Compound & Symmetry & Method & Result \\
\hline
MgZr6N & P-1 & r2SCAN meta-GGA & interband ε2 (0.5 eV) 67; interband ε2 (0.75 eV) 53; interband ε2 (1 eV) 41; interband ε2 (1.25 eV) 33; interband ε2 (1.5 eV) 27; interband ε2 (2 eV) 20 \\
Y8Ag2Ga & C2/m & r2SCAN meta-GGA & bulk modulus 53 GPa \\
CaAu4Zn & Cmcm & r2SCAN meta-GGA & states at the Fermi level per eV per atom of its element (Ca 3d) 0.35; states at the Fermi level per eV per atom of its element (Au 5d) 0.081; states at the Fermi level per eV per atom of its element (Zn 3d) 0.007 \\
MgZr7 & Fm-3m & r2SCAN meta-GGA & formation energy 0.1 eV per atom \\